Task: estimate the r2SCAN+rVV10 result for In₂(CH₃)₄(B₁₂H₁₂) (space group C2/m, no. 12).
Answer: net magnetic moment μ 0.0 μB per atom